DFT results

DFT (LDA) predicts that orthorhombic Al1 In1 N6 Sc4 (Cmmm, orthorhombic) has a volume per atom of 10.8 Å^3/atom.
DFT-PBEsol gives monoclinic Ag1 Au1 Ca1 S4 Si1 (C2, monoclinic) a hole effective mass (harmonic mean over directions) of 0.366 mₑ and a median optical transition energy of 5.093 eV.